DFT results

Within HSE06@PBE, PtHfS$_{4}$ (space group P2/m) (uniaxial ε_[001] = -4.5%, ε$_{⊥}$ = 0) is found to have a calculated band gap of 1.08 eV.

Within GFN1-xTB (tight binding), ordered Si$_{0.375}$Ge$_{0.625}$ (space group Pm) (+1% biaxial strain parallel to (010)) is found to have a calculated band gap of 0.00 eV.

Within DFT (PBEsol), ordered Hf$_{0.25}$Ti$_{0.75}$N (space group C2/m) (+2.4% biaxial strain parallel to (100)) is found to have a calculated band gap of 0.00 eV.

Within DFT-LDA, Pt$_{3}$Co$_{3}$Fe$_{2}$ (space group P4mm) is found to have a calculated band gap of 0.00 eV.